r2SCAN+rVV10 gives WIr (Cmmm) (+1.5% shear strain between [001] and [100]) a N(E) within ~0.2 eV of EF of 0.696 states/eV per atom and a ⟨vF⟩ of 4.162 10⁵ m/s.
r2SCAN-L predicts that ZnIrY₂ (P4/mmm) has a N(E) within ~0.2 eV of EF of 0.624 states/eV per atom.
optB88-vdW predicts that CeIrAl4Ga2 (P4/mmm) has a N(E) within ~0.2 eV of EF of 0.995 states/eV per atom.
DFT (LDA) gives Cd2PbSiBi4 (I-42m) a N(E) within ~0.2 eV of EF of 0.362 states/eV per atom.
DFT-PBEsol gives Mn₂Ba₃O₅ (Immm) a N(E) within ~0.2 eV of EF of 0.169 states/eV per atom, a spin polarization ratio near the Fermi energy of -2.13 % and a largest atomic spin magnetic moment of 2.832 Bohr magnetons.
DFT (LDA) gives Cu₂AgPt₂ (I4mm) a N(E) within ~0.2 eV of EF of 0.722 states/eV per atom.
SCAN gives Ge2Si (I4/mmm) (started as I4/mmm) a N(E) within ~0.2 eV of EF of 0.402 states/eV per atom and a ⟨vF⟩ of 12.21 10⁵ m/s.
r2SCAN+SOC predicts that Ru₃Si₂B₂ (Cmmm) has a N(E) within ~0.2 eV of EF of 0.285 states/eV per atom.
MS2 gives Mo₂W₃ (Fmmm) (+1.5% uniaxial strain parallel to [001]) a N(E) within ~0.2 eV of EF of 0.514 states/eV per atom and a longitudinal stress in uniaxial tension (+) or compression (−) of 5.349 GPa.
DFT-r2SCAN gives RhRuHf₄ (P4/mmm) a N(E) within ~0.2 eV of EF of 0.691 states/eV per atom.
DFT-r2SCAN gives PbCo₂V (I4/mmm) (using the VCo₂Ge cell parameters) a N(E) within ~0.2 eV of EF of 0.710 states/eV per atom, a ⟨vF⟩ of 1.825 10⁵ m/s, a spin polarization ratio near the Fermi energy of 99.84 % and a largest atomic spin magnetic moment of 1.064 Bohr magnetons.
DFT-r2SCAN predicts that Cu₂Ba₃O₅ (Immm) has a N(E) within ~0.2 eV of EF of 0.210 states/eV per atom.
DFT-r2SCAN gives Al₄CuPt₃ (Pmmm) a N(E) within ~0.2 eV of EF of 0.236 states/eV per atom.
rev-vdW-DF2 gives MnTiTe₄ (P-3m1) (+3% equibiaxial strain in (0001)) a N(E) within ~0.2 eV of EF of 0.667 states/eV per atom, a spin polarization ratio near the Fermi energy of -24.25 %, a largest atomic spin magnetic moment of 2.949 Bohr magnetons, a spin-orbit-induced magnetic anisotropy energy (positive for an easy axis) of 0.252 meV/atom, a MAE density (easy axis if positive) of 1.524 MJ/m³ and an orbital magnetic moment μL of the most magnetic species of 0.078 Bohr magnetons.
DFT-r2SCAN predicts that Al₂MgN (P6₃/mmc) (remark: doubtful) has a N(E) within ~0.2 eV of EF of 0.217 states/eV per atom.
DFT-r2SCAN predicts that ZrCuAu₂Te₄ (I-42m) has a N(E) within ~0.2 eV of EF of 0.817 states/eV per atom.
DFT-PBEsol predicts that Nb5Ta (P-62m) has a N(E) within ~0.2 eV of EF of 1.333 states/eV per atom.
SG4 gives AuGaSTe (P3m1) a N(E) within ~0.2 eV of EF of 0.376 states/eV per atom.
rMS-RPBEl gives L12 TiPt3 (Pm-3m) (-0.5% uniaxial strain along [001]) (remark: doubtful) a N(E) within ~0.2 eV of EF of 0.359 states/eV per atom.
PBEsol+SOC gives GaFeCr₂ (F-43m) (remark: doubtful) a N(E) within ~0.2 eV of EF of 0.868 states/eV per atom, a largest atomic spin magnetic moment of 1.252 Bohr magnetons and a largest magnitude of the atomic orbital moment μL of 0.030 Bohr magnetons.
WC predicts that NiPt6In (P4/mmm) (+2% biaxial strain in the (100) plane, other dimensions held) has a N(E) within ~0.2 eV of EF of 1.398 states/eV per atom.
DFT-HSE06 predicts that ZrNi5As (P4/mmm) has a N(E) within ~0.2 eV of EF of 0.297 states/eV per atom.
DFT (LDA) gives Ga₄S₄SeTe (C2/m) a N(E) within ~0.2 eV of EF of 0.428 states/eV per atom.
DFT-r2SCAN predicts that SnCdGePAs (P1) has a N(E) within ~0.2 eV of EF of 0.048 states/eV per atom, a Voigt–Reuss–Hill shear modulus of 30.51 GPa, a VRH Young's modulus of 77.89 GPa, a ν_VRH of 0.276, a longitudinal sound velocity vl (polycrystalline) of 4.186 km/s and a transverse wave speed cT in a polycrystalline solid of 2.327 km/s.